Computed values

[harmonic transition-state theory on RPBE//rev-vdW-DF2] HCOOH* → CHOH* + O* step on an Ru(10-15) slab with 2.4 Me-amd per nm² already adsorbed, 1.69 nm² cell, Me-amd: N,N'-dimethylacetamidinate (remark: any barrier to entering the layer is left out): log10 of the reactive sticking probability at 300 °C, assuming no blocking by the layer = -17.3